{"formula": "monoclinic AgCu21Ir2", "sg": "P2/m", "xc": "r²SCAN+rVV10", "remark": "doubtful: it includes the strain energy of another functional's geometry", "ΔHf [eV per atom]": 0.1}
{"formula": "Hf2TiS6", "sg": "R-3", "case": "at 2 GPa", "xc": "rev-vdW-DF2", "mean atomic volume [Å³/atom]": 20}
{"formula": "alpha-MoNiO4", "case": "+2.4% (100) biaxial strain", "xc": "B3PW91", "theoretical VBM–CBM gap [eV]": 4.2, "measured": "unstrained MoNiO4 (C2/m): band gap = 2.2 eV"}
{"formula": "monoclinic ordered Ga2S2Se0.5Te0.5", "sg": "C2/m", "case": "external pressure of 6 GPa", "xc": "PBEsol", "longest Se–neighbour distance in the first coordination sphere [Å]": 2.954, "dilatation ΔV/V [%]": -7.395}